Calculated properties

[rev-vdW-DF2] 2×1-reconstructed (100) face of silicon with each row consisting of identically oriented NH2–Si–Si–H dimers, band of the wag of NH2 bonded to Si (mixed with the Si-N stretch of NH2 bonded to Si; 4 modes per cell) at the reacting site before the step N-H* + HfCl4 → N-HfCl3* + HCl, in-plane cell area of 1.2 nm² (remark: not checked against measurements): integrated IR absorption intensity per cell, polarised along the surface normal = 200 km/mol